Simulation summary

Compound  Space group  Case  Functional  Calculated minimum direct band gap [eV]
BeCdHgTe₃  Cm  (0 1 0) surface, 4.3 Å thick layer  GLLB-SC  2.961
HfZrS₃Se  C2/m  two-dimensional (2D) nanosheet, 2-layer-thick film  MGGAC  1.464